Simulation summary

Within PET-OMat-S+D3(BJ) (machine-learned potential), a Cl atom occupying a Se lattice site (Cl_Se) (6-fold site) in Sb2SeTe2 (space group #2) (1/6 substitution) is found to have a substitution energy of -0.66 eV.